1. bare GaAs(111)A-(2×2), neutral Se atom on As's site, 1.66 nm² cell: r2SCAN+rVV10 Bader charge of the Se atom (in the second atomic layer (a threefold site)) -0.73 e, atoms-in-molecules charge of Se, fourth atomic layer -0.80 e, q(Se) from Bader partitioning, layer 6 -0.81 e
2. BiSbTe3 in P2/m, Te-site Se, an ordered alloy, on the 1e site with 2 Sb + 4 Bi neighbours at a mean 3.23 Å: r2SCAN+rVV10 selenium Bader net charge at a total defect charge of 0 -0.83 e
3. α-Ga2O3 in R-3c, O-site Se: DFT-r2SCAN selenium Bader net charge at a total defect charge of +6 1.92 e, selenium Bader net charge at a total defect charge of +5 1.50 e, selenium Bader net charge at a total defect charge of +4 1.01 e, selenium Bader net charge at a total defect charge of 0 -0.81 e